When Ba3Lu4O9 in R32, #155 (+2% equibiaxial strain in (0001), other strain components zero) is calculated with PBEsol (remark: doubtful: two programs disagree under PBEsol), the elastic strain energy is 11.11 meV per atom.
When PbHg3S2Te2 in Amm2, #38 is calculated with PBEsol, the CBM effective mass is 0.21 m_0.
We ran PBEsol on In4Se5S in Pm (remark: doubtful) and found that its mean electronic dielectric constant ε∞ is 9.393 and its mean long-wavelength refractive index is 3.065.
We ran PBEsol on LaAu2Zn2B in P4/mmm, #123 and found that its ΔEf is -0.23 eV per atom.
We ran r²SCAN on BaAuAs in P-6m2, #187 and found that its volume is 27.6 Å^3/atom.
When Sc2PbSb in R-3m, #166 is calculated with LDA, the DOS within ~0.2 eV of EF is 0.411 states/eV per atom and the ⟨vF⟩ is 5.463 10⁵ m/s.
When Sn3Pb5O12 in P1, #1 is calculated with PBEsol (remark: doubtful), the static dielectric constant κ is 27.2.
We ran HISS on Mn6InGaC2 in Fm-3m and found that its DOS within ~0.4 eV of EF is 0.125 states/eV per atom, its spin polarization near the Fermi level is 63.49 %, its maximum site-projected spin moment is 3.990 μ_B and its formation energy referenced to the Pm-3m phases of Mn3InC and Mn3GaC is 1.271 meV per atom.
When FeGa2S4 in C2/m is calculated with PET-OMat-S (machine-learned potential) (remark: doubtful: it includes the strain energy of another functional's geometry), the ΔEf is -0.55 eV per atom.
When Mg3BN3 in P63/mmc (+1% biaxial strain in the (11-20) plane) is calculated with HSE06, the calculated minimum vertical band gap is 2.594 eV, the elastic strain energy is 1.298 meV per atom and the average in-plane stress (tensile positive) is 1.988 GPa.
When NaAcSbH in P-6m2, #187 is calculated with SevenNet-l3i5+D3(BJ) (machine-learned potential), the elastic stiffness constant C11 is 85.83 GPa, the elastic stiffness constant C12 is 46.99 GPa, the elastic stiffness constant C13 is 36.16 GPa, the elastic stiffness constant C33 is 102.1 GPa and the elastic stiffness constant C44 is 28.84 GPa.
When SrMgHfPt2 in I-4m2, #119 is calculated with PBEsol, the calculated E_gap is 0.00 eV.
When W2N in P6_3/mmc, #194 (+4.5% equibiaxial strain in (10-10), other strain components zero) is calculated with PET-MAD-S 1.6 (machine-learned potential), the elastic strain energy is 105.1 meV per atom and the average in-plane stress (tensile positive) is 28.75 GPa.
When cubic TiS2 is calculated with PBEsol, the wavenumber of the lowest-lying optical phonon at the Brillouin zone centre (negative if imaginary) is 79.03 cm-1.
When SrMgPdGe2 in F222, #22 is calculated with r2SCAN+rVV10, the volume is 20.5 Å^3/atom.
We ran r²SCAN on 3R-CuAlO2 (-2% uniaxial strain parallel to [0001]) and found that its cell parameter a is 2.857 angstrom, its length of lattice vector c is 16.63 angstrom, its crystallographic density Dx is 5.191 g cm⁻³, its mean nearest-neighbour distance is 1.850 angstrom, its min. Cu–1NN distance is 1.834 angstrom and its longest Cu–X distance (X = first-shell neighbor) is 1.834 angstrom. As measured, unstrained CuAlO2 (delafossite, R-3m) has a = 2.86 Å (X-ray diffraction) and a density of 5.06 g/cm³.
We ran HSE06 on Sc2CdSe4 in Fd-3m, #227 and found that its calculated minimum vertical band gap is 1.396 eV.
When CaVB4 in P6/mmm, #191 is calculated with RPA@r2SCAN, the ΔEf is -0.45 eV per atom.
When ordered Zr1.5Ti0.5PbO2 in Amm2, #38 is calculated with MACE-MPA-0 (machine-learned potential), the transverse wave speed cT in a polycrystalline solid is 1.978 km s⁻¹ and the ΘD (elastic) is 263.3 K.
When ScGaAlN3 in I4mm, #107 (external pressure of 10 GPa) is calculated with r²SCAN, the volume is 9.5 Å^3/atom.
When Sr3InO in Pm-3m, #221 is calculated with HSE06, the DOS within ~0.2 eV of EF is 0.675 states/eV per atom.
When BaVF6 in R-3m, #166 is calculated with SevenNet-0 (machine-learned potential), the elastic stiffness constant C44 is 9.61 GPa, the Hill-averaged Poisson ratio is 0.398, the longitudinal sound speed in the polycrystalline material is 3.928 km s⁻¹, the transverse wave speed cT in a polycrystalline solid is 1.620 km s⁻¹ and the ΘD (elastic) is 221.9 K.
We ran r²SCAN on ScAl4AgSe8 in R3m and found that its hole effective mass (harmonic mean over directions) is 0.456 m_0, its highest Γ-point phonon frequency of the simulation cell is 371.6 cm-1 and its formation energy referenced to the F-43m phases of Sc5AgSe8 and Al5AgSe8 is 13.66 meV per atom.
When AgIn2NiBiSb in C2, #5 (external pressure of 2 GPa) is calculated with r²SCAN, the volume is 21.4 Å^3/atom.
We ran PBEsol on MnTe in Cmc2_1, #36 (ε_biax = +2.4% in the (100) plane) and found that its magnetic moment per atom is 0.00 μB per atom.
When ZrTi2Si2 in P4/mbm is calculated with vdW-DF-cx, the DOS within ~0.2 eV of EF is 0.771 states/eV per atom.
When NiAuSn in I4/mmm, #139 is calculated with HISS+SOC, the DOS within ~0.2 eV of EF is 0.401 states/eV per atom.
When In5AlP4As2 in P3m1 is calculated with r²SCAN, the volume is 25.7 Å^3/atom.
When Ga6PNSb4 in C222, #21 is calculated with MACE-MPA-0 (machine-learned potential), the bulk modulus is 58 GPa.
We ran PBEsol on NbZnPt2 in P4/mmm, #123 and found that its volume is 15.2 Å^3/atom.
When Sc3InN4 in Cmmm is calculated with r²SCAN, the volume is 11.8 Å^3/atom.
We ran AM05 on ordered Mg0.25Hg0.25Zn0.5Se in I-42m, #121 (remark: doubtful: it includes the strain energy of another functional's geometry) and found that its ΔEf is -0.67 eV per atom.